Computed values

[r²SCAN+rVV10] amorphous SiO2 with 4.1 OH per nm², band of the O-H stretch of OH bonded to Si (one mode per cell) at the reacting site after the step O-H* + O-MoCl4* → (O)2MoCl3* + HCl (earlier: MoCl5 binds at O-H and loses Cl as HCl), 1.5 nm² cell (remark: one small patch, and a learned potential made the glass; the product may have lower forms): mean bond length ⟨r⟩ of the stretching bonds = 0.961 Å, Cartesian harmonic force constant k coupling the two atoms along their bond = 50.0 eV/Å²